Simulation summary

According to GGA-PBEsol, Hf2SnZn2 (Cmmm) has a bulk elastic modulus of 121 GPa.

According to r2SCAN+D3(BJ), AgAu5 (P2/m) has an atomic volume of 17 Å³ per atom.